Simulation summary

With r2SCAN, we obtain for an O atom (neighbours Ga at 1.87 Å (which has 4 O), Zn at 1.93 Å (4 O), In at 2.08 Å (5 O); 2.76 Å from the defect) at an O vacancy (charge +2; the missing O was bonded to 2 In and 1 Zn; nearest metals Zn at 2.0 Å, In at 2.1 Å, In at 2.3 Å, Zn at 2.7 Å and Zn at 3.1 Å) in InGaZnO4 in the amorphous state (remark: such values missed their lab check; a learned potential made the glass) a ¹⁷O quadrupolar coupling constant C_Q of 6.45 MHz and an asymmetry parameter η of the electric field gradient tensor of 0.52.